Simulation summary

1. Cr1 Mg2 Mo1 O8 (Amm2): PBEsol avg. distance from Mo to its 4 NNs 1.768 Å